Calculated properties

optB88-vdW//rev-vdW-DF2 run on reaction Ir(EtCp)(cod)* → Ir(EtCp)* + cod* on Ir(111) precovered with 3.7 NH per nm², 1.61 nm² cell, cod: 1,5-cyclooctadiene (remark: the same calculation in rev-vdW-DF2 missed its lab check on clean surfaces' barriers; the layer has a lower arrangement that the search missed; the search may have missed a lower arrangement of the layer; only an estimate, as no saddle converged; it binds differently on the clean surface; DFT didn't follow the whole path; the clean surface's value is doubtful) finished: energy of the transition state less that on the clean surface, both relative to the gas = 0.68 eV
r²SCAN ΔSCF on r²SCAN+rVV10 geometries run on clean β-Si3N4(0001) surface, N atom (bonded to N and O) of intact adsorbed N2O, θ = 0.67 nm⁻² (remark: not checked against measurements; the surface is metastable, as it has a lower form) finished: initial-state part of the N 1s shift (relative to N bonded to N and O in gaseous N2O) = -2.07 eV
DFT-LDA run on rock salt GaN with Ca on 8.33% of the cation sites and Sn on 8.33% of the cation sites, stress-free, one quasi-random Ga40Ca4Sn4N48 cell (remark: not checked against measurements) finished: lattice constant a = 4.285 Å
optB88-vdW//rev-vdW-DF2 run on reaction Si3H8* → SiH3SiH2SiH2* + H* on Si-terminated NiSi2(111) precovered with 7.8 CO per nm², supercell area of 1.15 nm² (remark: the same calculation in rev-vdW-DF2 missed its lab check on clean surfaces' barriers; the layer has a lower arrangement that the search missed; the surface itself rearranges; counts from the reactant's rearranged layer; the top may be too high, as its layer is in a higher form than the reactant's; the layer is metastable; it binds differently on the clean surface) finished: energy of the transition state less that on the clean surface, both relative to the gas = -0.22 eV
r²SCAN+rVV10//rev-vdW-DF2 run on SiH3N(CH3)2 adsorbed on Si-terminated Mo3Si(110) precovered with 8.9 Si per nm², 1.35 nm² cell (remark: the same calculation in rev-vdW-DF2 missed its lab check on clean surfaces; it binds differently on the clean surface) finished: change in adsorption energy from the clean surface (positive if weaker) = 1.31 eV
HSE06 hybrid DFT run on wurtzite AlN, (V(Al) + Be(Al)) complex, charge -1, spin 3/2, about Cs symmetry, nucleus: Al with 4 N at 1.87 to 1.89 Å, 5.02 Å from the atom with the most spin (remark: a state with opposed spins is lower; the ground state is unsure) finished: net spin on the atom (in its Voronoi cell) = 0.004 electrons, net s spin on the atom (in its PAW sphere) = -0.003 electrons, net p spin on the atom (in its PAW sphere) = -0.004 electrons, net d spin on the atom (in its PAW sphere) = 0.005 electrons
HSE06 on r²SCAN geometries run on amorphous Ga-Zn oxide (Ga:Zn = 1:1), Zn atom (bonded to 4 O at 1.87 to 2.03 Å), defect-free, quenched sample 6 (remark: such values missed their lab check; a learned potential made the glass) finished: quadrupole coupling C_Q of ⁶⁷Zn = -24.1 MHz
r2SCAN meta-GGA run on amorphous In-Ga-Zn oxide (In:Ga:Zn = 3:1:2), O atom (bonded to 2 In and 1 Ga; to 3 In and 1 Ga without the defect; 2.49 Å from the defect) at an O vacancy with one H 2.8 Å away (charge -1; as H on metal; the missing O was bonded to 1 In, 1 Ga and 2 Zn; the metals nearest to the vacant site are Ga at 1.5 Å, In at 1.8 Å, Zn at 2.7 Å, Zn at 2.9 Å and Zn at 3.0 Å) (remark: not checked against measurements; a learned potential made the glass; it may ionize in a larger cell; metals trap two of the electrons, and in HSE06 such forms are almost never as stable as charge +1; without the cell's charged background, about 0.2 eV higher per unit of positive charge; with the core hole its sign may differ) finished: initial-state O 1s binding-energy shift (relative to its element's mean in the defect-free film) = 0.02 eV, initial-state O 1s binding-energy shift (relative to the same atom without the defect) = -0.18 eV
HSE06 (relaxed in HSE06) run on O interstitial in an amorphous In-Zn mixed oxide (In:Zn = 1:1 by moles of metal) (remark: a learned potential made the glass; not checked against measurements; it may sooner change its charge at most sites; a lower hop is often missed) finished: standard deviation over sites of the lowest single-hop barrier (charge 0, the O-O bond passes to another pair of O) = 0.13 eV
r2SCAN meta-GGA run on a-In–Ga–Zn–O with cation ratio In:Ga:Zn = 3:1:1, O atom (bonded to 2 In and 2 Zn; 3.05 Å from the defect) at interstitial H (charge +1; as a hydroxyl; nearest metals In at 2.4 Å, Zn at 2.5 Å, Zn at 2.6 Å, In at 2.6 Å and In at 2.6 Å) (remark: such values missed their lab check; a learned potential made the glass; the sign means little, as η is near 1) finished: quadrupole coupling C_Q of ¹⁷O = -2.22 MHz, field-gradient asymmetry η = 0.99
PBEsol ΔSCF on r²SCAN+rVV10 geometries run on bare Cu(111), Br atom (bonded to 3 Cu of the surface) of reacted SiH2Br2 (split into BrH2Si (on Cu) and Br (on Cu)), coverage 1.14 per nm² (remark: its lab check passed, but had no case like this; other products may be lower) finished: core-level Br 3d5/2 binding energy (from the Fermi level, calibrated to one measured line) = 68.79 eV
LAK + Landauer transport run on NiAl (CsCl structure) Σ3 (111)[1-10] STGB containing Ta substituted for Al, 3.52 solutes per nm² of boundary (remark: the same calculation in r2SCAN missed its lab check on pure metals' clean boundaries; may not be converged) finished: specific resistance added to the clean boundary's = 0.88 fΩ m², specific resistance = 1.60 fΩ m², mean electron reflection probability = 63.3 %, Landauer conductance per area = 0.3961 ×10¹⁵ S/m²
rev-vdW-DF2 run on SiH3Cl(ads) → SiH2Cl(ads) + H(ads) on TaSi2(10-12) (Si termination, Cl precoverage 9.2 nm⁻²), supercell area of 1.53 nm² (remark: the layer has a lower arrangement that the search missed; the barrier may be too high, as the path starts above the reactants' lowest state; the surface itself rearranges; counts from the reactant's rearranged layer; the top may be too high, as its layer is in a higher form than the reactant's; may include a further rebuilding of the surface; the layer is metastable) finished: Si-H distance in the transition state (breaking bond) = 1.86 Å, magnitude of the transition state's imaginary frequency (rigid slab) = 557 cm-1, net Bader charge on the adsorbate in the transition state = -0.27 e, zero-point correction to the forward barrier = -0.05 eV
r²SCAN+rVV10 run on a free-standing (101) film of 8 cation layers cut from non-polar orthorhombic (Pbcn) Hf0.5Zr0.5O2, indexed on a 4.9 × 5.7 × 5.2 Å cell, Hf and Zr in alternate planes, with 2 H2O taken up on each face per 41 Å² cell (remark: not checked against measurements; it may have no barrier to the lower form; sensitive to the arrangement of H; only metastable) finished: effective coordination number in cation layer 7 (counted from the face with the higher vacuum level) = 6.0, effective coordination number in cation layer 8 (counted from the face with the higher vacuum level) = 5.3
rev-vdW-DF2 run on loss of one H atom from adsorbed HCHO to the Ru(0001) surface, leaving HCO* and H*, at a chlorine precoverage of 5.9 atoms per nm², supercell area of 1.02 nm² (remark: this method missed its lab check on clean surfaces' barriers) finished: activation barrier from the adsorbed reactant = 0.14 eV, reverse activation barrier from the separately adsorbed products = 0.70 eV, energy of the transition state less that on the clean surface, both relative to the gas = 0.55 eV
HISS + one-dimensional multiphonon theory with HSE06 coupling run on α-quartz SiO2 (P3221), S on O's site next to Zr on Si's site, net spin 0 μB at charge +2 and 1 μB at charge +1, in a metastable form at charge +1 (remark: it has rearranged away from the named sites; a lower electronic state was found; the carrier changes its orbital on the way; one vibration describes it poorly; from an extrapolated curve; other routes probably dominate; such values missed their lab check badly, and real capture can be far faster) finished: direct multiphonon capture cross-section at 300 K (electron capture at charge +2) = 5.2e-21 cm²
HSE06 (partly with r²SCAN force constants) + T-matrix and Boltzmann transport run on baddeleyite-type HfO2, Co(Hf) defect, charge state -2, 3 unpaired electrons, free-carrier scattering neglected, defect concentration 1 × 10²⁰ cm⁻³, directionally averaged (remark: the same calculation in r2SCAN missed its lab check on dopants that give free carriers; the defect's scattering is probably a little low; leaves out scattering by the defect's spin or reorientation; the host's anharmonic force constants fit less well than usual) finished: lattice thermal conductivity at 300 K (with only the defect's force-constant change) = 10.3 W/(m K)
HSE06 on r²SCAN+rVV10 geometries run on α-PbO2-structured TiO2 with 1 Ti replaced by Zn and 2 O replaced by F in a cell of 16 formula units, lowest in energy of the arrangements tried, cell shape and volume relaxed (remark: the same calculation in r2SCAN+rVV10 missed its lab check; these methods wrongly put other TiO2 phases below rutile; the α-PbO2-type cell's phonons weren't tested) finished: energy relative to the rutile phase = 5.0 meV per formula unit
r2SCAN meta-GGA run on non-crystalline In-Ga oxide of metal composition In:Ga = 1:1, O atom (bonded to 1 In and 2 Ga; 3.54 Å from the defect) at an O vacancy with one H 4.3 Å away (charge -1; as H on metal; the missing O was bonded to 1 In and 2 Ga; the metals nearest to the vacant site are Ga at 1.6 Å, Ga at 1.7 Å, In at 1.8 Å, Ga at 2.7 Å and Ga at 4.2 Å) (remark: not checked against measurements; a learned potential made the glass; metals trap two of the electrons, and in HSE06 such forms are almost never as stable as charge +1; without the cell's charged background, about 0.2 eV higher per unit of positive charge; with the core hole its sign may differ) finished: initial-state O 1s binding-energy shift (relative to its element's mean in the defect-free film) = 0.12 eV, initial-state O 1s binding-energy shift (relative to the same atom without the defect) = 0.07 eV
LAK with a full core hole on r²SCAN geometries run on non-crystalline In-Ga oxide of metal composition In:Ga = 1:5, O atom (neighbours Ga at 1.83 Å (which has 5 O), Ga at 1.96 Å (5 O), In at 2.13 Å (6 O)), defect-free, melt-quenched sample 7, broadened by 1 eV, energy scale aligned to the experimental peak of ZnO (remark: such values missed their lab check; a learned potential made the glass) finished: onset of the O K-edge absorption (where the cross-section reaches 0.25 Mb) = 532.33 eV, centroid of the O K-edge absorption (over 528 to 548 eV) = 538.67 eV, peak energy of the O K-edge absorption (1st of 2 peaks) = 534.7 eV, peak energy of the O K-edge absorption (2nd of 2 peaks) = 540.1 eV
TASK on r²SCAN+rVV10 geometries run on a shorted capacitor of polar (Pca21) Hf0.5Zr0.5O2 (001) between Ti-ended TiN(111) electrodes, 8 cation planes thick, ordered alloy, rock-salt TiN strained to fit the film, abrupt single-domain model, polarization counted from cubic fluorite, with Ta in place of the metal of the electrode's first plane at its top interface, at the top electrode (remark: the same calculation in r2SCAN+rVV10 missed its lab check; includes any change in the interface's bonding) finished: change in the electron barrier on polarization switching (pointing away from the electrode minus toward it) = -0.41 eV
PBEsol ΔSCF on r²SCAN+rVV10 geometries run on bare CoSi2(111), ending in a Si-Co-Si trilayer, surface Co atom (bonded to 7 Si, and to Sn of the adsorbate; 0.5 Å below the adsorbate-free surface's top heavy atom) beside reacted SnCl4 (split into Cl2Sn (on Co and Si) and 2 × Cl (on Co and Si)), coverage 0.91 per nm² (remark: its lab check passed, but had no case like this; its calibration, in a metal, may not carry over; other products may be lower) finished: core-level Co 2p3/2 binding energy (from the Fermi level, calibrated to one measured line) = 778.80 eV
LAK on r²SCAN geometries run on a-In–Ga–Zn–O with cation ratio In:Ga:Zn = 1:4:1, Ga atom (bonded to 4 O; 2.54 Å from the defect) at interstitial H (charge -1; as a hydroxyl; nearest metals Ga at 2.5 Å, Ga at 2.6 Å, In at 2.8 Å, Ga at 2.8 Å and Ga at 3.6 Å) (remark: such values missed their lab check; a learned potential made the glass; metals trap two of the electrons, and in HSE06 such forms are almost never as stable as charge +1) finished: quadrupole coupling C_Q of ⁷¹Ga = -20.2 MHz
CCSD(T)//ωB97X-D3(BJ) run on gas-phase dissociative ionization e⁻ + LaCl2(OEt) → LaCl2 + OEt⁺ (rearranged) + 2 e⁻ (remark: not checked against measurements) finished: thermochemical threshold energy at 0 K = 11.40 eV